r2SCAN predicts that SrPdGa₃ [Cmcm] (+3% axial strain along [100] at fixed cross-section) has a density of electronic states g(E) within roughly 0.2 eV on either side of the Fermi level of 0.284 states/eV per atom, a strain energy of 5.970 meV/atom and a σ (uniaxial, tension positive) of 3.112 GPa.
PBEsol gives NaAlSi [P4/nmm] (+1.5% axial strain along [001] at fixed cross-section) a density of electronic states g(E) within roughly 0.2 eV on either side of the Fermi level of 0.144 states/eV per atom.
LDA gives ZnAl2GeO6 [P-6m2] (at 1.5 GPa) a density of electronic states g(E) within roughly 0.2 eV on either side of the Fermi level of 0.078 states/eV per atom.
LDA gives alpha′-Ag₃In [Pm3̄m] (external pressure of 20 GPa) (remark: doubtful) a density of electronic states g(E) within roughly 0.2 eV on either side of the Fermi level of 0.256 states/eV per atom.
rev-vdW-DF2 gives WTaSTe₃ [P3m1] a density of electronic states g(E) within roughly 0.2 eV on either side of the Fermi level of 0.741 states/eV per atom.
LAK predicts that LiPdCu [Imma] has a density of electronic states g(E) within roughly 0.2 eV on either side of the Fermi level of 0.279 states/eV per atom.
PBE predicts that L10 NiZn [P4/mmm] (uniaxial strain ε = -1% along [110]) has a density of electronic states g(E) within roughly 0.2 eV on either side of the Fermi level of 0.319 states/eV per atom, a strain energy of 0.414 meV/atom and a σ (uniaxial, tension positive) of -0.992 GPa.
PBE gives La₂CoAlO₆ [P4/mmm] (biaxially strained by +2% in the (100) plane) (remark: doubtful) a density of electronic states g(E) within roughly 0.2 eV on either side of the Fermi level of 0.235 states/eV per atom.
PBE gives Nb₂Se₅ [I4/mmm] a density of electronic states g(E) within roughly 0.2 eV on either side of the Fermi level of 0.533 states/eV per atom.
PBEsol predicts that Ag3Zn3CdSn [Pmm2] (-0.8% biaxial strain in the (100) plane) (remark: doubtful: the k-mesh, or the interpolation on it, may be too coarse) has a density of electronic states g(E) within roughly 0.2 eV on either side of the Fermi level of 0.316 states/eV per atom.
PBE predicts that CSi2 [C2/m] has a density of electronic states g(E) within roughly 0.2 eV on either side of the Fermi level of 0.192 states/eV per atom.
PBEsol predicts that B2 AlNi (biaxially strained by +3% in the (111) plane) has a density of electronic states g(E) within roughly 0.2 eV on either side of the Fermi level of 0.430 states/eV per atom, a Fermi velocity averaged over the Fermi surface of 7.135 10⁵ m/s, a strain energy of 23.69 meV/atom and a mean in-plane stress σ_∥ (positive = tensile) of 10.26 GPa.
LDA (VWN) gives Mn₃NiN [Pm3̄m] (uniaxial strain ε = +1.5% along [001]) a density of electronic states g(E) within roughly 0.2 eV on either side of the Fermi level of 1.353 states/eV per atom and a highest spin magnetic moment among all atomic sites of 0.000 μ_B.
LDA gives Hf₂Zr₂N₃ [R3m] a density of electronic states g(E) within roughly 0.2 eV on either side of the Fermi level of 0.636 states/eV per atom.
PBEsol gives HfWTe₈ [P422] a density of electronic states g(E) within roughly 0.2 eV on either side of the Fermi level of 0.305 states/eV per atom.
WC predicts that CoSi₂ [I4/mmm] has a density of electronic states g(E) within roughly 0.2 eV on either side of the Fermi level of 0.366 states/eV per atom and a Fermi velocity averaged over the Fermi surface of 5.734 10⁵ m/s.
MS2 gives HfTa₄C₅ [C2/m] (uniaxial strain ε = -2.4% along [010]) a density of electronic states g(E) within roughly 0.2 eV on either side of the Fermi level of 0.259 states/eV per atom.
r2SCAN predicts that ordered Ta₀.₂Nb₀.₈N [Cm] (-3% axial strain along [001] at fixed cross-section) has a density of electronic states g(E) within roughly 0.2 eV on either side of the Fermi level of 0.082 states/eV per atom and a σ (uniaxial, tension positive) of -23.97 GPa.
PW91 gives HfWO₅ [Amm2] a density of electronic states g(E) within roughly 0.2 eV on either side of the Fermi level of 0.094 states/eV per atom.
LAK predicts that SmMn2Si2 [I4/mmm] has a density of electronic states g(E) within roughly 0.2 eV on either side of the Fermi level of 0.827 states/eV per atom, a spin polarization around the Fermi energy of 6.74 % and a highest spin magnetic moment among all atomic sites of 5.021 μ_B.
PBE predicts that AgIn₂ [I4/mmm] has a density of electronic states g(E) within roughly 0.2 eV on either side of the Fermi level of 0.448 states/eV per atom and a Fermi velocity averaged over the Fermi surface of 10.72 10⁵ m/s.
PBE predicts that ordered Nb₀.₅Ta₀.₅P [P6̄m2] (remark: doubtful) has a density of electronic states g(E) within roughly 0.2 eV on either side of the Fermi level of 0.175 states/eV per atom.
PBE gives 1T-PtSe₂ a density of electronic states g(E) within roughly 0.2 eV on either side of the Fermi level of 0.221 states/eV per atom.
PBEsol gives NbCo₂ [Fd3̄m] a density of electronic states g(E) within roughly 0.2 eV on either side of the Fermi level of 1.565 states/eV per atom.
LDA gives an isolated sheet of MgGeSe₃ (in the CdGeSe₃ lattice) a density of electronic states g(E) within roughly 0.2 eV on either side of the Fermi level of 0.433 states/eV per atom.
PBEsol predicts that AgInSn₂ [P6̄m2] (-3% axial strain along [112̄0] at fixed cross-section) (remark: doubtful) has a density of electronic states g(E) within roughly 0.2 eV on either side of the Fermi level of 0.423 states/eV per atom and a strain energy of 4.978 meV/atom.
LDA predicts that V₂Se₅ [I4/mmm] (external pressure of 3 GPa) has a density of electronic states g(E) within roughly 0.2 eV on either side of the Fermi level of 0.707 states/eV per atom.
WC gives TiSnN₂ [R3̄m] (external pressure of 7.5 GPa) a density of electronic states g(E) within roughly 0.2 eV on either side of the Fermi level of 0.175 states/eV per atom and a Fermi velocity averaged over the Fermi surface of 2.878 10⁵ m/s.
PBEsol gives IrO2 [P42/mnm] a density of electronic states g(E) within roughly 0.2 eV on either side of the Fermi level of 0.477 states/eV per atom, a polycrystalline shear modulus in the Voigt-Reuss-Hill approximation of 102.6 GPa, a polycrystalline Young's modulus (Hill) of 276.4 GPa, a C11 of 332.5 GPa, a C12 of 281.8 GPa and a C13 of 220.4 GPa.
r2SCAN gives WPt3 [I4/mmm] a density of electronic states g(E) within roughly 0.2 eV on either side of the Fermi level of 0.647 states/eV per atom and a Fermi velocity averaged over the Fermi surface of 4.506 10⁵ m/s.
PBE predicts that ordered MnP₀.₅As₀.₅ [Pmn2₁] (biaxially strained by +1.5% in the (001) plane) (remark: doubtful: the average over energy may be far from the value at the Fermi level itself, and can even change the other way) has a density of electronic states g(E) within roughly 0.2 eV on either side of the Fermi level of 0.544 states/eV per atom.
PBEsol predicts that hcp Hf [P6₃/mmc] has a density of electronic states g(E) within roughly 0.2 eV on either side of the Fermi level of 0.792 states/eV per atom, a Drude ħω_p (rms average over x, y and z) of 4.248 eV, a bare in-plane plasma frequency ω_p,ab of 4.161 eV, a c-axis unscreened plasma energy of 4.418 eV, a ⟨ρλ⟩ (orientational average) of 13.55 10⁻¹⁶ Ω m² and a bulk resistivity × MFP, basal plane of 15.09 10⁻¹⁶ Ω m².